First-principles data

With HISS, we obtain for TaLi3Se2Te2 (No. 35) a computed smallest direct gap of 3.441 eV, a direction-averaged hole mass mh (harmonic mean) of 1.123 m₀, an isotropic shear modulus μ (Hill approximation) of 5.31 GPa, a VRH Young's modulus of 13.37 GPa, a VRH Poisson's ratio of 0.258 and a polycrystalline longitudinal sound velocity of 2.080 km s⁻¹.